{"compound": "gaseous Cr(OH)2⁻", "system": "sextet, anion of: dihydroxochromium", "method": "B2GP-PLYP-D3(BJ)//ωB97X-D3(BJ)", "electronic energy of the quartet relative to the sextet [eV]": 0.42}
{"compound": "gaseous FeO2⁻", "system": "sextet, anion of: iron dioxide", "method": "ωB97M-V//ωB97X-D3(BJ)", "remark": "a ground state's spin is unsure", "electronic energy of the quartet relative to the sextet [eV]": 0.02, "electronic energy of the doublet relative to the sextet [eV]": 0.24}
{"compound": "gaseous Fe(OH)", "system": "name: hydroxoiron", "method": "PBE0-D3(BJ)//ωB97X-D3(BJ)", "remark": "the quartet is spin-contaminated, so the true gap may differ much; a ground state's spin is unsure", "electronic energy of the quartet relative to the sextet [eV]": 0.25}
{"compound": "gaseous Fe(dmbd)⁻", "system": "sextet, anion of: (2,3-dimethylbutadiene)iron", "method": "r2SCAN-D4//ωB97X-D3(BJ)", "remark": "the quartet is spin-contaminated, so the true gap may differ much; a ground state's spin is unsure; the ion may have a lower form", "electronic energy of the quartet relative to the sextet [eV]": 0.06}
{"compound": "gaseous Mo(PF3)2⁺", "system": "sextet, cation of: bis(trifluorophosphine)molybdenum", "method": "B2GP-PLYP-D3(BJ)//ωB97X-D3(BJ)", "remark": "a ground state's spin is unsure", "electronic energy of the quartet relative to the sextet [eV]": 0.13}
{"compound": "gaseous Re(NH2)⁻", "system": "sextet, anion of: amidorhenium", "method": "r2SCAN-D4//ωB97X-D3(BJ)", "remark": "a structure keeps a stray imaginary mode", "electronic energy of the quartet relative to the sextet [eV]": 0.46}
{"compound": "gaseous Mo(NH3)⁻", "system": "sextet, anion of: amminemolybdenum", "method": "ωB97M-V//ωB97X-D3(BJ)", "remark": "the quartet is spin-contaminated, so the true gap may differ much; the ion is at best metastable", "electronic energy of the quartet relative to the sextet [eV]": 0.50}
{"compound": "gaseous CoS2", "system": "name: cobalt disulfide", "method": "PBE0-D3(BJ)//ωB97X-D3(BJ)", "remark": "the quartet is spin-contaminated, so the true gap may differ much; a ground state's spin is unsure", "electronic energy of the quartet relative to the sextet [eV]": 0.03}
{"compound": "gaseous FeO(OH)", "system": "name: hydroxooxoiron", "method": "ωB97M-V//ωB97X-D3(BJ)", "remark": "the quartet is spin-contaminated, so the true gap may differ much; a ground state's spin is unsure", "electronic energy of the quartet relative to the sextet [eV]": 0.01}
{"compound": "gaseous CoF2(NH2)⁺", "system": "sextet, cation of: amidodifluorocobalt", "method": "B2GP-PLYP-D3(BJ)//ωB97X-D3(BJ)", "remark": "the quartet is spin-contaminated, so the true gap may differ much; a ground state's spin is unsure", "electronic energy of the quartet relative to the sextet [eV]": 0.12}
{"compound": "gaseous FeOBr2⁻", "system": "sextet, anion of: dibromooxoiron", "method": "ωB97M-V//ωB97X-D3(BJ)", "remark": "the quartet is spin-contaminated, so the true gap may differ much", "electronic energy of the quartet relative to the sextet [eV]": 0.24}